DFT results

Compound & Symmetry & Theory & net spin moment [Bohr magnetons per atom] \\
\hline
CuAu-ordered CuInS2 & P-4m2 & DFT-r2SCAN & 0.0 \\
tetragonal Pt3TlAs & P4mm, No. 99 & DFT-r2SCAN & 0.0 \\
monoclinic AgBiS2 & C2/c, No. 15 & DFT-r2SCAN & 0.0 \\
monoclinic Co3Te4 & C2/m, No. 12 & r2SCAN+rVV10 & 0.0 \\